Computed values

crystal & space group & system & method & remark & quadrupole coupling eQVzz/h of ²⁷Al [MHz] & net spin on the atom (in its Voronoi cell) [electrons] \\
\hline
alpha-Al₂O₃ & - & vacancy–Y defect pair (V_Al–Y_Al), charge 0, spin 1/2, about C1 symmetry, nucleus: Al with 6 O at 1.83 to 1.98 Å, 1.98 Å from the atom with the most spin & DD-PBE0 on HSE06 geometries & a lower, rearranged state exists & 5.66 & -0.006 \\
wurtzite AlN & P63mc & O on N's site next to Si on Al's site, charge +1, spin 1/2, about Cs symmetry, nucleus: Al with 4 N at 1.87 to 1.92 Å, 3.02 Å from the atom with the most spin, mean of 2 alike & r²SCAN on HSE06 geometries & this charge is never the stable one & 4.07 & 0.013 \\